optB88-vdW//rev-vdW-DF2 run on AlBr2I* dissociation to AlBrI* + Br* on the Al3Sc(111) surface exposing both Al and Sc (remark: this method puts whole depositions too far uphill) finished: reaction energy with each species adsorbed separately = -0.07 eV
optB88-vdW//rev-vdW-DF2 run on CH2CCH2* dissociation to CH2CCH* + H* on the RhAl(110) surface exposing both Al and Rh (remark: not checked against measurements) finished: reaction energy with each species adsorbed separately = -0.14 eV
RPBE//rev-vdW-DF2 run on decomposition of surface-bound CH3CH(CH3)CH(CH3)CH3 to surface-bound CH3CH(CH3)C(CH3)CH3 and hydrogen adatom on Ru(10-11) (remark: not checked against measurements) finished: reaction energy with each species adsorbed separately = 0.53 eV
RPBE//rev-vdW-DF2 run on decomposition of surface-bound CH2NH to surface-bound CHNH and hydrogen adatom on Mo(110) (remark: not checked against measurements) finished: reaction energy with each species adsorbed separately = -0.58 eV
r2SCAN+rVV10//rev-vdW-DF2 run on the reaction Ta(N(CH3)2)2* → Ta(CH3NCH2)(N(CH3)2)* + H* on N-terminated ε-TaN(10-11) (remark: this method puts whole depositions too far uphill) finished: reaction energy with each species adsorbed separately = -0.99 eV
optB88-vdW//r2SCAN+rVV10 run on bare W(110), reaction [C2H3O2]* + Ru(tmm)(CO)3 → [C2H3O2]Ru(tmm)(CO)2* + CO (Ru(tmm)(CO)3 = tricarbonyl(trimethylenemethane)ruthenium) at a full inhibitor layer of acetic acid (bound by AcOH → C2H3O2* + ½ H2; 7.4 per nm²), 1.48 nm² cell (remark: not checked against measurements) finished: ΔE_r for forming the adsorbed products from the non-interacting reactants = 0.57 eV, reaction energy to the fully separated products, referenced to the separated reactants = 0.76 eV
rev-vdW-DF2 run on Al(N(CH3)2)2* → Al(N(CH3)2)* + N(CH3)2* on the Al/Ir-terminated IrAl(110) surface (remark: this method puts whole depositions too far uphill) finished: reaction energy with each species adsorbed separately = 0.54 eV
r2SCAN+rVV10//rev-vdW-DF2 run on Mo(NH)Cl3(ad) → Mo(HCl)NCl2(ad) step on the Mo/N termination of β-Mo2N(001) (remark: this method puts whole depositions too far uphill; the program warned about an electronic state; a bond is so stretched that an adsorbate may be little more than its pieces) finished: reaction energy with each species adsorbed separately = 2.15 eV
rev-vdW-DF2 run on SiHI2(ads) → SiI2(ads) + H(ads) on TiSi(210) (Si termination, b < c < a setting) (remark: not checked against measurements; a bond is so stretched that an adsorbate may be little more than its pieces) finished: reaction energy with each species adsorbed separately = 0.05 eV
r2SCAN+rVV10//rev-vdW-DF2 run on reaction Al(N(CH3)2)(Me-amd)* → Al(Me-amd)* + N(CH3)2* on Al-terminated RuAl(100), Me-amd: N,N'-dimethylacetamidinate (remark: this method puts whole depositions too far uphill) finished: reaction energy with each species adsorbed separately = 0.84 eV
optB88-vdW//r2SCAN+rVV10 run on Cu (111), bare, reaction HfCp(NMe2)3 → C11H22HfN3* + H* (by C-H scission; HfCp(NMe2)3 = (cyclopentadienyl)tris(dimethylamido)hafnium) at a full inhibitor layer of CF3COOH (bound by CF3COOH → C2O2F3* + ½ H2; 6.1 per nm²), less one molecule per cell,, 1.48 nm² cell (remark: not checked against measurements; a product has no bond to the surface, and might desorb; the inhibitors move aside, over an unknown barrier) finished: ΔE_r for forming the adsorbed products from the non-interacting reactants = -1.83 eV
r2SCAN+rVV10 run on a-InGaZnO4, reaction Ga-O + H2 → Ga-H + H-O of one molecule with one Ga-O bond, at one 1.84 Å bond picked for a low product, with the attacked Ga bonded to 4 O, and the leaving O to 2 Ga and 1 Zn at angles of 89° and 96° to the bond (remark: this method missed its lab check on reaction energies; a learned potential made the glass; other bonds change too; the search is unsure in glasses with a metal; reducing the cations instead may be far more favourable) finished: reaction energy relative to the gas-phase molecule and the pristine glass (negative = exothermic) = -0.17 eV